Calculated properties

We ran PBEsol ΔSCF on r²SCAN+rVV10 geometries on an F atom (bonded to 3 Cu of the surface) of reacted FNO (split into F (on Cu) and NO (on Cu)) on bare Cu(111) surface (surface coverage 1.14 nm⁻²) (remark: its lab check passed, but had no case like this; other products may be lower) and found that its core-level F 1s binding energy (from the Fermi level, calibrated to one measured line) is 683.18 eV.
When a Ru atom occupying a Ta lattice site in TaN (P-6m2, No. 187) is calculated with DFT (r2SCAN), the Bader charge of Ru is 0.34 e, the magnetic moment of Ru is 0.0 μB, the relaxation volume is -0.6 Å³, the shortest Ru-N distance is 2.17 Å and the shortest Ru-Ta distance is 2.69 Å.
We ran PBEsol on r²SCAN geometries on substitutional Mg on the Rh site at the maximum of the generalized stacking fault energy (GSFE) curve for 1/6[11-2] slip on the (111) plane in Rh (Fm-3m, No. 225) (remark: not checked against measurements) and found that its segregation energy (on the site nearest the fault plane, negative if bound) is -0.140 eV.
When a surface Zn atom (bonded to 3 O, and to S of the adsorbate; 1.3 Å below the adsorbate-free surface's top heavy atom; one of 2 alike) beside the adsorbed product of the step OH* + EtSH → SEt* + H2O on hydroxyl-terminated wurtzite ZnO(0001) with bridging OH at a surface density of 5.6 nm⁻² (surface coverage 0.92 nm⁻²) is calculated with PBEsol ΔSCF on r²SCAN+rVV10 geometries (remark: its lab check passed, but had no case like this; the slab has an unscreened polarization field; the slab's own field lowers the top's lines by roughly 0.2 eV against the substrate's; the product may have lower forms), the core-level Zn 2p3/2 binding-energy shift (relative to the substrate's own line) is 0.31 eV.
We ran PBE0-D3(BJ)//ωB97X-D3(BJ) on dissociative attachment of a free electron to an isolated AuI molecule producing Au and I⁻ (remark: not checked against measurements) and found that its thermochemical threshold energy at 0 K is -0.63 eV.
When Co solute in VN (P-6m2, No. 187) (chemical potentials bounded by the elemental phases or spontaneous vacancy formation, competing compounds not considered) is calculated with DFT (r2SCAN) (remark: not checked against measurements), the equilibrium activation energy of diffusion as an interstitial, from its most stable site (V-rich) is 6.60 eV and the equilibrium activation energy of diffusion as an interstitial, from its most stable site (N-rich) is 9.31 eV.
We ran DFT (r2SCAN) on a Ga atom (with a share of the trapped electrons; neighbours O at 1.82, 1.86 and 1.90 Å; nearest metal In at 2.60 Å; 4.5 Å from the defect) at interstitial H (charge -1; as a hydroxyl; nearest metals Ga at 2.5 Å, In at 2.6 Å, In at 2.8 Å, In at 2.9 Å and In at 3.0 Å) in amorphous In-Ga oxide (In:Ga = 1:1) (remark: such values missed their lab check; a learned potential made the glass; metals trap two of the electrons, and in HSE06 such forms are almost never as stable as charge +1; includes a lasting rearrangement of the glass) and found that its quadrupole coupling C_Q of ⁷¹Ga is 11.9 MHz and its field-gradient asymmetry η is 0.42.
We ran RPBE//r²SCAN+rVV10 on the etch step (*O)Si(CH3)3 + COF2(g) → (*O)SiF(CH3)2 + CH3(COF)(g) (COF2 replacing CH3) on silylated alpha-cristobalite SiO2 (101) surface, 2.4 O-SiMe3 and 2.4 OH per square nanometer (surface area of 1.63 nm² per cell) (remark: not checked against measurements) and found that its adsorption energy before reaction (negative if bound) is 0.33 eV, its reaction energy (from the separated reactants to the separated products) is -2.03 eV, its reaction energy (from the separated reactants to the separated products, at the best site found) is -2.46 eV and its reaction energy (from the separated reactants to the adsorbed products, before desorption) is -1.89 eV.
We ran RPBE//rev-vdW-DF2 on an adlayer of atomic P on Si-terminated Mo3Si(110) (1.35 nm² cell) (remark: not checked against measurements) and found that its mean formation energy per adsorbate (13.3 per nm², against PH3(g) and H2(g)) is -0.23 eV and its mean formation energy per adsorbate (14.8 per nm², against PH3(g) and H2(g)) is -0.11 eV.
We ran rev-vdW-DF2 on the bond scission of adsorbed MoCl4 that gives MoCl3* and Cl* on molybdenum (110) (remark: this method puts whole depositions too far uphill) and found that its reaction energy (each species adsorbed separately) is 0.23 eV.
When monoclinic (P21/c) HfO2 with Ta on 12.5% of the cation sites and N on 6.25% of the anion sites (stress-free, one quasi-random Hf28Ta4O60N4 cell) is calculated with r²SCAN+rVV10, the monoclinic angle is 99.4 degrees and the volume per cation site is 34.01 Å³.
When an O atom (bonded to 2 In, 1 Ga and 1 Zn; 2.67 Å from the defect) at an O vacancy holding one H (charge +1; as H on metal; the missing O was bonded to 2 Ga and 1 Zn; nearest metals Zn at 2.0 Å, Ga at 2.5 Å, Ga at 3.3 Å, In at 3.6 Å and In at 3.7 Å) in amorphous InGaZnO4 of low density (4.75 g/cm³) is calculated with HSE06 on r²SCAN geometries (remark: such values missed their lab check; a learned potential made the glass; includes a lasting rearrangement of the glass), the quadrupole coupling C_Q of ¹⁷O is -3.24 MHz.